Calculated properties

1. ordered Hf0.5Ti0.5O2 [I-4m2], (1 0 0)-oriented surface, 3.9 Å thin film: PBE+U E_vac − E_VBM 7.00 eV
2. InAl5N6 [R3], neutral vacant aluminum site (site 1 of 3), 24-atom simulation cell, with respect to the elemental phases: PET-OMat-S (machine-learned potential) energy of formation 8.90 eV
3. zinc-blende aluminum phosphide: PET-MAD-S 1.6+D3(BJ) (machine-learned potential) average volume per atom 20.2 Å^3/atom
4. NaCl-type sodium bromide, (1 1 0)-oriented surface, 10.5 Å thin film: PBEsol computed E_g (direct) 3.621 eV [lab value: bulk NaBr (rock-salt, Fm-3m): band gap 7.5 eV (approximate)]
5. yttrium orthoaluminate [R-3c], (11-20)-oriented surface, 5.3 Å thin film: PET-OMat-S (machine-learned potential) γ_surf 1.11 J/m²
6. Ge3C [R3m]: PBEsol unit cell dimension a 3.608 Å, unit-cell parameter c 18.28 Å, volumetric mass density 5.558 g/cm3, average distance from each atom to its closest neighbor 2.125 Å, shortest interatomic distance 1.999 Å
7. ordered NaAgSe0.25S0.25Te0.5 [I4mm], neutral selenium antisite on the silver site, 24-atom simulation cell, with respect to the elemental phases: AM05 (remark: doubtful: it includes the strain energy of another functional's geometry) energy of formation 1.16 eV
8. rhombohedral molybdenum disulfide, 2D sheet, N = 4 layers: PBE+D2 harmonic average of the effective mass of holes over crystal directions 0.695 m_e